First-principles data

a-InGaZnO4 model prepared by cooling at 270 K/ps, In atom (bonded to 5 O; 2.65 Å from the defect) at interstitial H (charge +1; as a hydroxyl; nearest metals In at 2.4 Å, In at 2.6 Å, Zn at 2.8 Å, Zn at 2.8 Å and Ga at 2.8 Å) by LAK on r²SCAN geometries (remark: such values missed their lab check, which had only other elements; a learned potential made the glass; the sign means little, as η is near 1) -> quadrupole coupling C_Q of ¹¹⁵In -250 MHz
bare Mo(110), reaction MoO2(acac)2 → C10H13MoO6* + H* (by C-H scission; MoO2(acac)2 = bis(acetylacetonato)dioxomolybdenum) at a full inhibitor layer of acetic acid (bound by AcOH → C2H3O* + O* + ½ H2; 3.9 per nm²), 1.54 nm² cell, gas at 10 Pa by transition-state theory on optB88-vdW//r²SCAN+rVV10 (remark: not checked against measurements; assumes that the H is carried off; with estimated vibrations) -> log10 of the net rate per site in s⁻¹, ignoring competing reactions (150 °C) -26.4, log10 of the net rate per site in s⁻¹, ignoring competing reactions (250 °C) -18.8, log10 of the net rate per site in s⁻¹, ignoring competing reactions (350 °C) -13.7
gaseous Se(iPr)2, name: diisopropylselenium by binary-encounter-Bethe (BEB) theory on Hartree-Fock orbitals with an ωB97M-V threshold (remark: not checked against measurements) -> peak total electron-impact ionization cross section 20.5 Å², electron energy at the peak of the ionization cross section 70 eV
decomposition of SiHF2* into SiF2* and H* over Si/Ti-terminated TiSi2(131) in the C54 phase (lattice constants ordered a < b < c) by optB88-vdW//rev-vdW-DF2 (remark: not checked against measurements) -> reaction energy (each species adsorbed separately) 0.16 eV
the reaction SiI3CH3* → SiI2CH3* + I* on Si-terminated TiSi(210) (axes b < c < a) by rev-vdW-DF2 (remark: this method missed its lab check; the saddle is mainly another motion than the bond's breaking) -> energy of the transition state relative to the gas-phase reactant -1.96 eV
diamond cubic Si (Fd-3m), Ni on Si's site, net spin 1 μB at charge +1 and 0 μB at charge 0 by HSE06 (remark: the spin is unsure) -> mass-weighted displacement ΔQ between the charge states (+1/0) 1.92 amu^½ Å, largest displacement of an atom between the charge states (+1/0) 0.12 Å
gas-phase DEA channel B(SiH3)3 + e⁻ → B(SiH3)2 + SiH3⁻ by ωB97M-V//ωB97X-D3(BJ) (remark: not checked against measurements) -> thermochemical threshold energy at 0 K 2.07 eV
InMe3 adsorbed on bare monoclinic ZrO2(-111), coverage 0.75 per nm², intact by ωB97M-V//r²SCAN+rVV10 (remark: not checked against measurements) -> adsorption energy (negative if bound) -1.55 eV